LAK on r²SCAN geometries run on InGaZnO₄ (amorphous, quench rate = 270 K/ps), O atom (bonded to 2 In and 2 Ga; 2.46 Å from the defect) at an O vacancy holding two H (charge 0; as two H on metals; the missing O was bonded to 2 In and 1 Ga; nearest metals Ga at 1.8 Å, In at 2.3 Å, Zn at 2.8 Å, In at 2.9 Å and Zn at 3.5 Å) (remark: such values missed their lab check; a learned potential made the glass; includes a lasting rearrangement of the glass) finished: quadrupole coupling C_Q of ¹⁷O = 3.51 MHz